DFT results

Within PBE0-D3(BJ)//ωB97X-D3(BJ), the gas-phase dissociative ionization e⁻ + GeBrI → GeI + Br⁺ + 2 e⁻ (remark: not checked against measurements) is found to have a thermochemical onset at 0 K of 15.14 eV.
Within optB88-vdW//rev-vdW-DF2, SiHOC(CH3)(CHC(CH3)(O)) adsorbed on Si-terminated IrSi(011) (axes b < a < c) (remark: the same calculation in rev-vdW-DF2 missed its lab check) is found to have an energy of formation from CH4(g), H2O(g), SiH4(g) and H2(g) of 1.66 eV.
Within LAK on r2SCAN geometries, an In atom (neighbours O at 2.06, 2.09, 2.29 and 2.30 Å; H at 1.79 Å; nearest metal Zn at 3.14 Å; 1.79 Å from the defect) at an O vacancy holding one H (charge 0; as H on metal; the missing O was bonded to 4 In; nearest metals In at 2.1 Å, In at 2.1 Å, In at 2.6 Å, In at 2.6 Å and In at 2.9 Å) in amorphous 3:1:1 indium-gallium-zinc oxide (remark: a learned potential made the glass; it may ionize in a larger cell; this form is never the stable one in HSE06) is found to have a site-projected s spin magnetisation (PAW sphere) of 0.016 electrons, a p-electron spin moment of the atom within its PAW sphere of 0.016 electrons and a net spin of d character in the atom's projector augmented-wave sphere of 0.002 electrons.
Within scalar-relativistic r2SCAN, the isolated neutral Cl–Kr diatomic system (lowest state found, E_int/Vnn, with Vnn the nuclear repulsion energy) (remark: not checked against measurements) is found to have a Coulomb screening function at an internuclear distance of 0.2 Å of 0.256, a Coulomb screening function at an internuclear distance of 0.25 Å of 0.196, a Coulomb screening function at an internuclear distance of 0.3 Å of 0.153, a Coulomb screening function at an internuclear distance of 0.35 Å of 0.123, a Coulomb screening function at an internuclear distance of 0.4 Å of 0.101 and a Coulomb screening function at an internuclear distance of 0.45 Å of 0.0839.
Within transition-state theory on r2SCAN+rVV10, the reaction N-H* + HfCl4 → N-HfCl3* + HCl on beta-Si3N4 (0001) with 6.0 OH and 6.0 NH groups per nm² (1.50 nm² supercell, gas pressure 10 Pa) (remark: this method missed its lab check on sticking probabilities; a higher saddle may lie on the way; a lower path may exist; includes a surface proton's move; other bonds change too; the slab has a lower form; with estimated vibrations) is found to have a log10 of the pre-exponential factor for the reaction from the adsorbed state in s⁻¹ at 250 °C of 12.3 and a log10 of the surface reaction rate constant relative to the adsorbed state, k in s⁻¹, T = 250 °C of -11.9.
Within RPBE//r2SCAN+rVV10, the reaction Al* + 3 F* + 2 CO(g) → AlF3(CO)2(g) at the added Al atom (originally bonded to 5 F) on alpha-AlF3 (01-12) slab with one surplus AlF3 formula unit on the surface (lateral cell area of 1.92 nm²) (remark: not checked against measurements) is found to have an overall energy of reaction per atom etched of 1.10 eV.
Within ωB97X-D3(BJ), the oxidative addition reaction Co(CO)3 + SiH2Cl2 → Co(SiH2Cl)Cl(CO)3 in the gas phase is found to have a Si–Cl distance in the product (broken bond) of 2.56 angstrom, a Mayer bond order of the broken Si-Cl bond in the product of 0.35, a new Co–Si bond length in the product of 2.28 angstrom, a Mayer bond order of the new Co-Si bond in the product of 0.74, a new Co–Cl bond length in the product of 2.20 angstrom and a Mayer bond order of the new Co-Cl bond in the product of 0.76.
Within HSE06-D3//r2SCAN+rVV10, HBr adsorbed on hydroxylated monoclinic ZrO2(-111), with 4.5 bridging OH per nm² (coverage 0.75 per nm², reacted: split into Br (on Zr) and H (on O), 1 Br-H bond opened) (remark: not checked against measurements; other products may be lower) is found to have a ΔE_ads, reactive, from the gas phase (exothermic < 0) of -2.11 eV.
Within ωB97M-V/SMD//B3LYP-D4, the scission of the Si-N bond of Si(NH2)2F-NHSiH3 (a Si3N4 model cluster) by OH⁻ in aqueous solution (no further explicit waters, etchant at 1 mol/L, associative path) (remark: this method missed its lab check; with so few waters the separated reactants lie too high, so the etchant seems too reactive; ωB97M-V's Si-N barriers are far below those from measured etch rates) is found to have a gas-phase electronic energy term in the Gibbs free energy barrier ΔG‡ at 25 °C of 78.9 kJ mol⁻¹, a contribution of implicit solvation to the free energy of activation at 25 °C of 6.9 kJ mol⁻¹, a ΔZPE term of the free-energy barrier ΔG‡ at 25 °C of -9.9 kJ mol⁻¹, a thermal enthalpy term in the activation free energy at 25 °C of 0.2 kJ mol⁻¹ and an entropy correction (-TΔS) to the Gibbs activation energy at 25 °C of -2.7 kJ mol⁻¹.
Within LC-ωPBE-D3(BJ)/SMD//B3LYP-D4, H3O⁺-assisted Si–N bond scission by HF in water at a corner Si(OH)-NH unit of the silicon nitride cage cluster Si4(NH)6 with its remaining corners capped by H (microsolvated by 3 additional H2O, c(preassociated etchant) = 1 mol/L, competing associative path, not the lowest path found) (remark: this method missed its lab check; ωB97M-V's Si-N barriers are far below those from measured etch rates) is found to have an effective activation Gibbs energy at 25 °C (maximum rise above the lowest preceding minimum, reactants included) of 17.0 kJ mol⁻¹.
An O atom (bonded to 2 In and 1 Ga; 2.85 Å from the defect) at an O vacancy (charge 0; the missing O was bonded to 2 In and 1 Ga; nearest metals Ga at 1.7 Å, In at 1.9 Å, In at 2.0 Å, Ga at 3.7 Å and In at 3.7 Å) in amorphous In-Ga oxide (In:Ga = 1:1) was studied in DFT-r2SCAN (remark: not checked against measurements; a learned potential made the glass; the structure isn't a minimum in HSE06; with the core hole its sign may differ), where its O 1s XPS binding energy shift (initial-state approximation) referenced to the mean of all O sites in the defect-free film equals -0.09 eV and its initial-state O 1s core-level binding energy shift relative to the same atom in the defect-free structure equals 0.08 eV.
amorphous indium zinc oxide (In:Zn = 2:1) with self-trapped holes forming a peroxide defect of charge +2 (on atoms up to a few Å from an O site at the VB top, whose original bonds to Zn measured 1.89, 1.90, 1.94 and 2.02 Å) was studied in HISS (remark: a learned potential made the glass; not checked against measurements, and a related check on crystals missed; one site in one model), where its (0/+2) thermodynamic transition level below the conduction band edge equals 1.60 eV and its (0/+2) thermodynamic transition level above the valence band edge equals 1.15 eV.
the isolated neutral Ga–Nb diatomic system (lowest electronic state found, relative to the separated-atom limit) was studied in scalar-relativistic PBE0 (remark: not checked against measurements), where its interatomic potential at 0.3 Å equals 8110.7 eV, its interatomic potential at 0.35 Å equals 5467.8 eV, its interatomic potential at 0.4 Å equals 3785.3 eV, its interatomic potential at 0.45 Å equals 2702.2 eV, its interatomic potential at 0.5 Å equals 1993.7 eV and its interatomic potential at 0.6 Å equals 1073.7 eV.
Within HSE06 on r2SCAN geometries, an O atom (bonded to 1 In and 3 Zn; 3.05 Å from the defect) at an O vacancy holding two H (charge +2; as one H on metal and a hydroxyl; the missing O was bonded to 1 In and 3 Zn; nearest metals Zn at 2.0 Å, Zn at 2.3 Å, Zn at 2.4 Å, In at 2.4 Å and Zn at 3.2 Å) in a-InZnO (In:Zn = 1:3) (remark: such values missed their lab check; a learned potential made the glass) is found to have a NQCC C_Q for ¹⁷O of -1.23 MHz.
Within DFT-r2SCAN, cubic molybdenum (Mo) (space group Im-3m) (under uniaxial tension along [110], all other stress components relaxed) (remark: past the first instability in r2SCAN) is found to have a transverse strain ε⊥ orthogonal to [001] and the load under an applied tensile strain of 22.5% of -5.9 %, a transverse strain ε⊥ orthogonal to [001] and the load under an applied tensile strain of 25% of -6.3 %, a transverse strain ε⊥ orthogonal to [001] and the load under an applied tensile strain of 27.5% of -6.5 %, a transverse strain ε⊥ orthogonal to [001] and the load under an applied tensile strain of 30% of -6.7 %, a transverse strain ε⊥ orthogonal to [001] and the load under an applied tensile strain of 32.5% of -6.9 % and a transverse strain ε⊥ orthogonal to [001] and the load under an applied tensile strain of 35% of -7.0 %.
Within scalar-relativistic ωB97M-V, the isolated neutral Cu–Os diatomic system (lowest electronic state found, relative to the separated-atom limit) (remark: not checked against measurements; lacks spin-orbit coupling, which matters here) is found to have an interatomic potential at 1 Å of 152.2 eV, an interatomic potential at 1.1 Å of 93.34 eV, an interatomic potential at 1.2 Å of 57.81 eV, an interatomic potential at 1.3 Å of 36.06 eV, an interatomic potential at 1.4 Å of 22.66 eV and an interatomic potential at 1.5 Å of 14.31 eV.
Within DFT-r2SCAN, an O atom (bonded to 4 In; 2.54 Å from the defect) at an O vacancy holding two H (charge 0; as two H on metals; the missing O was bonded to 4 In; nearest metals In at 2.1 Å, In at 2.1 Å, In at 2.3 Å, In at 2.5 Å and In at 3.5 Å) in a-InZnO (In:Zn = 1:1) (remark: not checked against measurements; a learned potential made the glass; includes a lasting rearrangement of the glass; with the core hole its sign may differ) is found to have an O 1s XPS binding energy shift (initial-state approximation) referenced to the mean of all O sites in the defect-free film of -0.26 eV and an initial-state O 1s core-level binding energy shift relative to the same atom in the defect-free structure of 0.39 eV.
Within HSE06-D3(BJ)//r2SCAN+rVV10 with a ωB97M-V cluster correction, the etch step (*Si)2(*SiH)Ge(OH) + H2O(g) → (*Si)(*SiH)Ge(OH)2 + *SiH (H2O breaking the Ge-Si back bond) on Si0.5Ge0.5(100)-(2×1), with one H on each dimer atom (at the Ge that starts bonded to O at 1.81, Si at 2.40, Si at 2.42 and Si at 2.46 Å, whose 2.42 Å bond breaks, 1.22 nm² cell) (remark: not checked against measurements; one random arrangement of the alloy) is found to have an E_ads of the reactant (negative if bound) of -0.49 eV and a ΔE (separated reactants → product) of 0.29 eV.
Within scalar-relativistic CCSD(T), the isolated neutral Ru–Ag diatomic system (lowest electronic state found, relative to the separated-atom limit) (remark: not checked against measurements) is found to have an interatomic potential at 1.6 Å of 14.98 eV, an interatomic potential at 1.8 Å of 5.616 eV, an interatomic potential at 2 Å of 1.208 eV, an interatomic potential at 2.2 Å of -0.689 eV and an interatomic potential at 2.4 Å of -1.395 eV.
Within rev-vdW-DF2, the reaction Ru(CH3)* + H* → Ru* + CH4* on Ru(0001) (remark: this method puts whole depositions too far uphill) is found to have a ΔE of reaction with adsorbates at infinite separation of 0.42 eV.
Within ωB97X-D3(BJ), gaseous RuCl(CO)4 (name: tetracarbonylchlororuthenium) is found to have a lowest net spin Nα − Nβ on one CO ligand (Hirshfeld partitioning) of 0.06 and a max Hirshfeld ρ_spin on one CO ligand of 0.09.
Be(In) in zinc-blende indium monophosphide (q = -1) was studied in DFT-r2SCAN, where its onsite force constant Φii of the beryllium atom along any direction equals 5.8 eV/Å².
subsurface H interstitial in Cu(111) (least tightly bound of 5 adsorbed H per cell (9.9 per nm²), incorporated at its most favorable site up to 2.15 Å into the slab, with the others kept on the surface) was studied in rev-vdW-DF2, where its maximum host-atom displacement induced by all H atoms in the cell equals 0.16 angstrom and its lattice distortion energy of the host per cell, induced by all H atoms together equals 0.27 eV.
Within HSE06 on r2SCAN geometries, an O atom (bonded to 2 In, 1 Ga and 1 Zn at 1.89 to 2.19 Å) in amorphous InGaZnO4 of low density (4.75 g/cm³) (defect-free, quenched sample 3) (remark: such values missed their lab check; a learned potential made the glass) is found to have a NQCC C_Q for ¹⁷O of -3.09 MHz.